{"compound": "hexagonal Ir1 La1 (10-10)", "space_group": "#194", "system": "11.5 Å film", "method": "r²SCAN", "work function [eV]": 2.03}
{"compound": "hexagonal Hf1 In1 Pd1 (10-10)", "space_group": "#189", "system": "13.1 Å film", "method": "HSE06", "work function [eV]": 4.23}
{"compound": "Co3Cu", "system": "(11-20) film, about 7 Å thick ({110} on the underlying cubic axes)", "method": "BEEF-vdW", "work function [eV]": 4.56}
{"compound": "tetragonal ordered Ba2.5Ca0.5Mg2 (1 0 1)", "space_group": "#123", "system": "4.2 Å film", "method": "BEEF-vdW", "work function [eV]": 2.74}